the reaction Ru(EtCp)2* → Ru(EtCp)* + (EtCp)* on Ru(0001) precovered with 0.6 (EtCp) per nm² (1.59 nm² surface supercell) was studied in rev-vdW-DF2 (remark: this method missed its lab check on clean surfaces' barriers; the clean surface's value is doubtful; DFT didn't follow the whole path), where its ΔE_a,app (covered − clean), with gas-phase reference states equals -0.11 eV. Within optB88-vdW//rev-vdW-DF2, the conversion of surface-bound NH3 to surface-bound NH2 and one H adatom on Rh(111) with acac preadsorbed at an areal density of 1.3 nm⁻² (1.57 nm² cell, acac: acetylacetonate) (remark: the same calculation in rev-vdW-DF2 missed its lab check on clean surfaces' barriers; the clean surface's cell may differ in width) is found to have a ΔE_a,app (covered − clean), with gas-phase reference states of -0.13 eV. the reaction Cu(hfac)(vtms)* → Cu(hfac)* + vtms* on Al-terminated θ-CuAl2(001) precovered with 5.5 CH3 per nm² (1.83 nm² cell, hfac: hexafluoroacetylacetonate, vtms: vinyltrimethylsilane, SiC5H12) was studied in rev-vdW-DF2 (remark: this method missed its lab check on clean surfaces' barriers; the saddle has no imaginary mode on a rigid slab; the surface itself rearranges; the layer rearranges into a higher form than its reference, and a lower one may exist; the clean surface's value is doubtful; further bonds break past the saddle), where its ΔE_a,app (covered − clean), with gas-phase reference states equals 1.34 eV. the splitting of surface-bound NH3 into surface-bound NH2 and H on the iridium (111) surface already carrying 1.2 ethylcyclopentadienyl ligands per square nanometer (1.61 nm² surface supercell) was studied in rev-vdW-DF2 (remark: this method missed its lab check on clean surfaces' barriers; the clean surface's cell may differ in width), where its ΔE_a,app (covered − clean), with gas-phase reference states equals 0.15 eV. Within RPBE//rev-vdW-DF2, the reaction MoF* → Mo* + F* on Si-terminated tetragonal MoSi2(112) precovered with 12.1 F per nm² (1.24 nm² surface supercell) (remark: the barrier may be too high, as the path starts above the reactants' lowest state; the surface itself rearranges; the layer rearranges into a higher form than its reference, and a lower one may exist; may include a further rebuilding of the surface) is found to have a ΔE_a,app (covered − clean), with gas-phase reference states of 3.58 eV. Within rev-vdW-DF2, the dissociation of adsorbed MoO2F2 into adsorbed MoOF2 and O on B-precovered Mo(110) (23.2 B atoms per nm²) (1.12 nm² surface supercell) (remark: this method missed its lab check on clean surfaces' barriers; the clean surface was searched harder than the layer) is found to have a ΔE_a,app (covered − clean), with gas-phase reference states of 2.76 eV. Within rev-vdW-DF2, the transfer of one hydrogen atom from Si3H8* to the surface, leaving SiH3SiH2SiH2*, on Ni/Si-terminated NiSi(111) with Si preadsorbed at an areal density of 2.6 nm⁻² (1.16 nm² surface supercell) (remark: this method missed its lab check on clean surfaces' barriers; it binds differently on the clean surface) is found to have a ΔE_a,app (covered − clean), with gas-phase reference states of 0.53 eV.